Calculated properties

AlCd2AgS4 (Pmn21); HSE06; formation energy per atom: -0.84 eV/atom
ordered Hf0.5Zr0.5Ge2 (Amm2); PBEsol; bulk modulus B_0: 122 GPa
AlCu4Dy (P-6m2); r²SCAN; mass density: 8.12 g/cm³; energy relative to competing phases: 76 meV per atom; DOS at the Fermi level: 0.57 per eV per atom
Pd5B (P21/c), (11-2) surface; RPBE; γ_surf: 1.24 J m-2
C4H6O3 (P21/c); HSE06; calculated band gap E_g: 7.84 eV
MgC20N2F28 (P-1), Na_Mg; the study of a defect (r²SCAN+rVV10, against HSE06's band edges); ΔE_f of the defect at midgap under optimal growth conditions for its formation: -1.80 eV
SrCu2S2 (I41/amd); r²SCAN; average volume per atom: 22.1 A^3/atom
AlZn2AgSe4 (I-4), Va_Se[0]; r²SCAN; ΔM_tot per vacancy: 0.00 Bohr magnetons
Cu5Ni4 (I4/mmm); PBEsol; elastic shear modulus: 74 GPa; E: 196 GPa
Li3Sc5Te8 (R-3m); r²SCAN; mass density: 5.12 g/cm³; energy relative to competing phases: 19 meV per atom; atomisation energy per atom: 4.06 eV/atom; DOS at the Fermi level: 0.36 per eV per atom
InHgCuTe3 (I-42d); the study of doping limits (r²SCAN+rVV10, against HSE06's band edges); p-type Fermi level limit above E_v: -0.01 eV; n-type doping limit (E_CBM − E_F): 0.203 eV
PaOsAl2 (P21/m); r²SCAN; formation energy per atom: -0.51 eV/atom
Hf8Nb24C31O (Pm-3m), no spin; r²SCAN; formation energy per atom: -0.80 eV/atom
Zr2Sb (I4/mmm); r²SCAN; formation energy per atom: -0.74 eV/atom
PbCa2O4 (Pbam); r²SCAN+rVV10; magnetic moment: 0.00 μ_B/atom
Ag2Pd3Ba (Cmmm), (100) surface; r²SCAN; γ_surf: 1.08 J m-2
Ti4GeC3 MAX phase, (10-12) surface; r²SCAN; work function φ: 3.53 eV
Ga3CuAs2Te2 (C2); HSE06 with spin-orbit coupling; calculated band gap E_g: 0.86 eV
ordered Hf0.25Zr0.75 (P63/mmc), (10-10) surface; r²SCAN; work function φ: 3.72 eV
W4Ta5 (I4/mmm), (001) surface; r²SCAN; work function φ: 4.00 eV
Sn15ReTe16 (R3m); r²SCAN+rVV10; mass density: 6.71 g/cm³; energy relative to competing phases: 108 meV per atom; atomisation energy per atom: 3.29 eV/atom; DOS at the Fermi level: 0.04 per eV per atom
SrRhSi2 (Cmcm); r²SCAN; formation energy per atom: -0.72 eV/atom
Sn16Zn15OsAs24N8 (P1), (211) surface; r²SCAN; γ_surf: 0.69 J m-2
InBiTe (Pnma); r²SCAN+rVV10; mass density: 7.20 g/cm³; energy relative to competing phases: -13 meV per atom; atomisation energy per atom: 2.85 eV/atom